DFT results

crystal & system & method & remark & result \\
\hline
a Ga dangling bond (backed by three As) near the interface of HfO2 on GaAs(110) & 0.9 Å into the GaAs from interface 1, the upper (110) face of GaAs against HfO2 & HSE06 & one site in one model & net spin moment, q = +1 0.00 Bohr magnetons; Ga–As bond length, the shortest bond of the Ga atom, in charge state +1 2.412 angstrom; net atomic charge on the Ga atom from IAO population analysis, charge state +1 0.25 e \\
aminated monoclinic HfO2(001), with 3.8 bridging NH2 and 3.8 bridging OH per nm² & reaction BuSH → SBu* + H* (by S-H scission; BuSH = butanethiol), 1.06 nm² cell, gas at 10 Pa & transition-state theory on r2SCAN+rVV10 & this method missed its lab check on sticking probabilities; the slab has a lower form; with estimated vibrations & log10(ν / s⁻¹) of the reaction out of the adsorbed state at 250 °C 12.5; log10 of the first-order rate constant for reaction of the adsorbed species, in s⁻¹, at 250 °C 10.6 \\
gas-phase reaction Si(nPr)Cl3 + H2O → SiCl3(OH) + C3H8 & - & transition-state theory on CCSD(T)//PBE0-D3(BJ) & not checked against measurements; the barrier from the reactants' complex may be much higher & log10 k_eff (s⁻¹) per molecule at 100 Pa co-reactant pressure and 200 °C -20.0; log10 k_eff (s⁻¹) per molecule at 100 Pa co-reactant pressure and 300 °C -16.1; log10 k_eff (s⁻¹) per molecule at 100 Pa co-reactant pressure and 400 °C -13.3 \\
a-Si3N4 (F: 4.3 nm⁻², NH: 4.3 nm⁻²) & reaction N-H* + RuO4 → N-RuO3(OH)*, 1.16 nm² cell, gas at 10 Pa & transition-state theory on HSE06-D3(BJ)//r2SCAN+rVV10 & r2SCAN+rVV10 missed its lab check on sticking probabilities; a lower path may exist; its edge-sharing tetrahedra may be unusually reactive; one patch of a glass that a learned potential made; the slab has a lower form; with estimated vibrations & log10 of the first-order rate constant for reaction of the adsorbed species, in s⁻¹, at 250 °C -9.0 \\